First-principles data

HfO2 [Pca2_1], lanthanum-magnesium pair (La_Hf–Mg_Hf), charge 0, spin 1/2, about C1 symmetry, nucleus: O with 2 Hf at 2.03 Å and 1 La at 2.37 Å, 2.54 Å from the atom with the most spin by r²SCAN on HSE06 geometries (remark: the electron may be partly the host's own; the sign means little, as η is near 1) → quadrupolar coupling constant χ of oxygen-17 1.20 MHz
α-Al2O3, cadmium atom occupying an aluminum lattice site (Cd_Al), charge +1, spin 1, about C3 symmetry, nucleus: O with 4 Al at 1.86 to 1.98 Å, 2.6 Å from the atom with the most spin, mean of 3 alike by r²SCAN on HSE06 geometries → quadrupolar coupling constant χ of oxygen-17 1.75 MHz, integrated spin magnetization in the atom's Voronoi volume 0.043 electrons